Computed values

Crystal & Space group & System & Functional & Remark & Result \\
\hline
hydroxylated α-cristobalite SiO$_2$(101) with 4.9 single silanols per nm² & - & reaction O-SiMe2(NMe2)* → O-SiHMe2* + MeN=CH2 (β-hydride elimination; following O-H* + SiMe2(NMe2)2 → O-SiMe2(NMe2)* + HNMe2; the grafted Si is bonded to one O of the surface), periodic surface cell, 1.63 nm² & r2SCAN+rVV10 & - & length of the new Si-H bond in the product 1.49 Å \\
low-density a-InGaZnO$_4$ model with ρ = 5.24 g·cm⁻³ & - & O atom (bonded to 3 In and 1 Zn at 2.08 to 2.27 Å), pristine, quenched model 6 & r2SCAN with semicore states & such values missed their lab check; a learned potential made the glass & quadrupole coupling C_Q of ¹⁷O -2.20 MHz \\
the reaction RuO(C6H6)* → RuO* + C6H6* on Ru(10-15) & - & - & optB88-vdW//rev-vdW-DF2 & the same calculation in rev-vdW-DF2 missed its lab check; a bond is so stretched that an adsorbate may be little more than its pieces & activation barrier from the adsorbed reactant 0.20 eV \\
the reaction AlH3(N(CH3)3)* → AlH2(N(CH3)3)* + H* on Ni(111) & - & - & harmonic transition-state theory on RPBE//rev-vdW-DF2 & it probably has a faster way to split & log10 of the forward rate constant in s⁻¹ (200 °C) 13.0; log10 of the forward rate constant in s⁻¹ (300 °C) 13.0; log10 of the forward rate constant in s⁻¹ (400 °C) 13.1; log10 of the backward rate constant in s⁻¹ (300 °C, per site at unit coverages) 11.4; log10 of the reaction probability per collision from the gas (300 °C) 0.0 \\
the gas-phase dissociation Mo(NtBu)2H → Mo(NtBu)H + NtBu & - & - & r2SCAN-D4//ωB97X-D3(BJ) & not checked against measurements; the double hybrid and the other functionals disagree & bond dissociation energy at 0 K 4.76 eV \\
diamond cubic Si & - & pair made of substitutional Bi and H at an interstitial site, charge 0, C3v symmetry, local vibrational mode: the highest of 2, mainly a stretch of Si-H & r2SCAN meta-GGA & - & harmonic wavenumber 1834 cm-1; harmonic wavenumber (64-site cell, one k-point) 1810 cm-1; harmonic wavenumber (D in place of the defect's H) 1314 cm-1; harmonic wavenumber (³⁰Si in place of ²⁸Si at a Si 1.54 Å from the defect's H) 1832 cm-1 \\
AlRu & No. 221 & Si substitutional on Al, rich conditions defined by equilibrium with the elemental solids or by vacancy formation energies falling to zero, other intermetallic or compound phases disregarded & RPBE on r2SCAN geometries & not checked against measurements & solution energy (Ru-rich, Si from bulk Si) -1.63 eV; solution energy (Al-rich, Si from bulk Si) -0.36 eV \\
PF3 adsorbed on Mo(110) & - & - & detailed balance with unit sticking on optB88-vdW//rev-vdW-DF2 & the same calculation in rev-vdW-DF2 missed its lab check on binding energies & log10 of the desorption rate constant in s⁻¹ (200 °C) 0.9; log10 of the desorption rate constant in s⁻¹ (300 °C) 3.6; log10 of the desorption rate constant in s⁻¹ (400 °C) 5.4 \\
WSi$_2$ & No. 139 & boron trapped by the tungsten vacancy, B adjacent to 4 Si and 3 W & r2SCAN meta-GGA & not checked against measurements & binding energy of interstitial B to the vacancy (positive if they attract, without zero-point energy) 0.82 eV; binding energy of interstitial B to the vacancy (positive if they attract, with zero-point energy) 0.81 eV \\
TiO$_2$ in the rutile structure with Zr occupying 1 of the Ti sites in 8 formula units & - & stress-free, space group C2/m, the ideal rutile cell's axes a ≤ b, single domain at 0 K and fixed strain & r2SCAN+rVV10 with PBEsol's Born charges and ε∞ & this method missed its lab check; undoped rutile TiO2 comes out much too soft & lowest principal static permittivity 145; middle principal static permittivity 169; highest principal static permittivity 256 \\
dissociative electron attachment to gas-phase (CF$_3$)$_2$CHOH yielding H⁻ and CF$_3$CH(O)CF$_3$ & - & parent molecule: hexafluoroisopropanol & r2SCAN-D4//ωB97X-D3(BJ) & not checked against measurements & thermochemical threshold energy at 0 K 3.74 eV \\
the gas-phase dissociation GeCl3(NH2) → GeCl3 + NH2 & - & - & B2GP-PLYP-D3(BJ)//ωB97X-D3(BJ) & not checked against measurements & bond dissociation energy at 0 K 3.55 eV \\
amorphous In-Ga-Zn-O (In:Ga:Zn = 1:2:1) & - & Zn atom (bonded to 4 O at 1.97 to 2.04 Å), pristine, quenched model 2 & HSE06 on r2SCAN geometries & such values missed their lab check; a learned potential made the glass & quadrupole coupling C_Q of ⁶⁷Zn 19.8 MHz \\
cyclo[CH(SiI2)CHCHCHCH] adsorbed on Si-terminated ZrSi2(021) (axes c < a < b) & - & - & optB88-vdW//rev-vdW-DF2 & the same calculation in rev-vdW-DF2 missed its lab check; some starts fell apart, so it may be short-lived & formation energy (against HI(g), SiH4(g), CH4(g) and H2(g)) 2.90 eV \\
HfO$_2$ with the monoclinic P21/c structure and dual cation substitution by La (6.25%) and Ta (6.25%) & - & 0 GPa, Hf$_{28}$La$_2$Ta$_2$O$_{64}$ quasirandom supercell, single configuration & r2SCAN+rVV10 & - & mean static permittivity (at fixed strain) 18.9; lowest principal static permittivity (at fixed strain) 15.3; middle principal static permittivity (at fixed strain) 19.9; highest principal static permittivity (at fixed strain) 21.5 \\
IrH(CO)(ads) → Ir(CO)(ads) + H(ads) on the Ir(111) surface & - & - & r2SCAN+rVV10//rev-vdW-DF2 & this method puts whole depositions too far uphill & reaction energy (each species adsorbed separately) 0.17 eV \\
bare monoclinic HfO2(-111) & - & reaction MoF6 → MoF5* + F* (dissociative adsorption), 1.31 nm² cell & HSE06-D3(BJ)//r2SCAN+rVV10 & r2SCAN+rVV10 missed its lab check on barriers; a further reaction gives a lower product; a higher saddle may lie on the way; a lower path may exist; the saddle covers only a later part of the step & reverse barrier 0.03 eV \\
Y/Nb co-substituted Pca2₁ ZrO$_2$ (Y on 12.5% of cation sites, Nb on 12.5% of cation sites) & - & 0 GPa, Zr$_{24}$Y$_4$Nb$_4$O$_{64}$ quasirandom supercell, single configuration & r2SCAN+rVV10 & not checked against measurements & mean optical permittivity 5.12 \\
Pt$_{11}$Zr$_9$ & No. 87 & r2SCAN lattice parameters and atomic positions & LAK + Boltzmann transport with a constant mean free path & the same calculation in r2SCAN missed its lab check; the mean Hall coefficient's sign depends on the scattering that is assumed & apparent carrier density from the size of the mean Hall coefficient at 295 K 8.52 ×10²² cm⁻³; Hall mobility at 295 K per nm of mean free path 0.311 cm²/(V s) \\
gas-phase reaction GaMe(NH2)2 → GaMe(NH2) + NH2 & - & - & ωB97M-V//PBE0-D3(BJ) & not checked against measurements; a structure keeps a stray imaginary mode & bond dissociation enthalpy at 298 K 379.6 kJ/mol; Gibbs energy of reaction at 298 K and 1 bar 335 kJ/mol; Gibbs energy of reaction at 500 K and 1 bar 304 kJ/mol; Gibbs energy of reaction at 700 K and 1 bar 273 kJ/mol \\
gas-phase dissociative ionization e⁻ + ZnMe(GeH3) → Zn(GeH3)⁺ + CH3 + 2 e⁻ & - & - & CCSD(T)//ωB97X-D3(BJ) & not checked against measurements & thermochemical threshold energy at 0 K 9.92 eV \\
the gas-phase reaction W(NEtMe)6 → W(NEtMe)5 + NEtMe & - & - & ωB97M(2)//PBE0-D3(BJ) & not checked against measurements & bond dissociation enthalpy at 298 K 238.0 kJ/mol \\
gaseous InCl(NMe2)⁻ & - & singlet, anion of: chloro(dimethylamido)indium & ωB97X-D3(BJ) & - & zero-point energy 2.203 eV \\
gas-phase electron-impact dissociative ionization MoHCl + e⁻ → Cl⁺ + MoH + 2e⁻ & - & - & ωB97M-V//ωB97X-D3(BJ) & not checked against measurements & thermochemical threshold energy at 0 K 16.94 eV \\
the reaction MoOCl4* + SiCl3* → MoOCl3* + SiCl4* on Si-terminated tetragonal MoSi2(112) & - & - & RPBE//rev-vdW-DF2 & the surface itself rearranges; a lower path, on which other bonds change too, may exist; a much lower path may exist; further bonds break past the saddle & activation barrier from the separately adsorbed reactants 2.19 eV \\
ordered Ge$_{0.25}$Si$_{0.75}$ & No. 115 & Na substitutional on Ge, ordered alloy, at the chemical-potential limit that minimizes the defect formation energy, μ_Na = -0.42 eV and μ_Ge = 0 eV referenced to the elements & r2SCAN with HSE06 band edges & not converged with the cell's size; not checked against measurements & formation energy with Fermi level at valence band top (charge +1) 4.03 eV; formation energy with Fermi level at valence band top (charge 0) 4.30 eV; formation energy with Fermi level at valence band top (charge -1) 5.08 eV; formation energy with Fermi level in mid gap 4.30 eV \\
fcc Cu(111) / Y-terminated CrB-type YSi(010) junction & - & ordered bottom → top, 6:2 lateral supercell, strained ≤1.1%, close-packed directions in parallel & r2SCAN meta-GGA & an idealized interface & interlayer spacing (between the lower Cu and the upper YSi) 1.44 Å; shortest Cu-Si distance (between the lower Cu and the upper YSi) 2.29 Å; shortest Cu-Y distance (between the lower Cu and the upper YSi) 2.74 Å \\
C15 Pd$_2$Ca & - & r2SCAN lattice parameters and atomic positions & r2SCAN + SOC + Boltzmann transport with a constant mean free path & the same calculation in r2SCAN missed its lab check & ordinary weak-field Hall coefficient at 295 K (negative if electron-like) -1.21 ×10⁻¹⁰ m³/C \\
substitutional Ru at a site 2.5 Å below the Cu(110) surface & - & - & rev-vdW-DF2 & this method missed its lab check on pure metals & substitution energy (Ru taken from solid Ru, Cu returned to solid Cu) 1.15 eV; segregation energy (from the like site 3.7 Å deep, negative if this site is favored) 0.22 eV \\
amorphous In-Ga-Zn-O (In:Ga:Zn = 2:1:1) & - & Zn atom (bonded to 3 O; 3.81 Å from the defect) at an O vacancy (charge 0; the missing O was bonded to 3 In and 1 Zn; nearest metals Zn at 1.7 Å, In at 1.8 Å, In at 2.2 Å, In at 2.6 Å and Zn at 3.5 Å) & r2SCAN meta-GGA & not checked against measurements; a learned potential made the glass; with the core hole its sign may differ & initial-state Zn 1s binding-energy shift (relative to its element's mean in the defect-free film) 0.48 eV; initial-state Zn 1s binding-energy shift (relative to the same atom without the defect) 0.06 eV \\
hexagonal BN & - & C substitutional on N, at the measured lattice, charge 0, spin 1/2, about D3h symmetry, nucleus: C with 3 B at 1.51 Å, part of the defect and with the most spin & DD-PBE0 on HSE06 geometries & - & isotropic ¹³C hyperfine coupling a 28.7 MHz; axial ¹³C hyperfine coupling b (A∥ = a + 2b) 55.1 MHz; net spin on the atom (in its Voronoi cell) 0.618 electrons \\
Hf$_2$Si$_2$O$_5$N$_2$ in non-crystalline form & - & reaction Hf-O + H2O → Hf-OH + H-O of one molecule with one Hf-O bond, single bond of length 2.02 Å chosen for a low saddle-point energy, nearest neighbours 3 O and 2 N for the attacked Hf and 3 Hf for the leaving O, angles to the bond at the latter 122° and 133° & PBE0-D3(BJ) on r2SCAN+rVV10 geometries & barely checked against measurements; a learned potential made the glass; other bonds change too; probably about 0.2 eV too low, to judge by coupled cluster on molecules; the search is unsure in glasses with a metal; the attacked bond doesn't fully break & transition-state energy (relative to the free gas and the empty glass) -0.88 eV; activation barrier (from the molecule's lowest state beside the bond) 0.80 eV \\